Q: What does r2SCAN meta-GGA give for Hf5N5SO (space group #8)?
A: The O–neighbour distance averaged over the 4 closest atoms is 2.215 Å and the S–neighbour distance averaged over the 4 closest atoms is 2.570 Å.